## SiCl2F* decomposition to SiCl2* + F* on the Si termination of C49-TiSi2(021) in the a < c < b cell setting
rev-vdW-DF2 results
remark: not checked against measurements
reaction energy with each species adsorbed separately: -0.04 eV

## elementary step cyclo[C(C(C)(CH3))CHCHC(CH2)CHCH]* + O* -> cyclo[C(C(C)(CH3))CHCC(CH2)CHCH]* + OH* on the Ru(0001) surface
r2SCAN+rVV10//rev-vdW-DF2 results
remark: not checked against measurements
reaction energy with each species adsorbed separately: 1.07 eV